crystal & symmetry & case & functional & remark & E_f [eV] \\
\hline
La6CoZn2 & P-62m & neutral vacant lanthanum site (Va_La) (14-fold site), 27-atom supercell, referenced to the pure elements & MACE-MPA-0 (machine-learned potential) & - & 1.62 \\
Mg6CrMnO8 & P4/mmm & neutral vacant magnesium site (Va_Mg) (site 1 of 3), 32-atom supercell, referenced to the pure elements & HSE06 hybrid DFT & doubtful: it includes the strain energy of another functional's geometry & 2.23 \\
Au9Ag2Sn & P4/mmm & neutral silver on the gold site (Ag_Au) (site 3 of 4), 24-atom supercell, referenced to the pure elements & r2SCAN meta-GGA & - & -0.10 \\
ScIn2Hf4N7 & C2/m & neutral In vacancy, 28-atom cell, from the pure elements & DFT (PBEsol) & - & -1.71 \\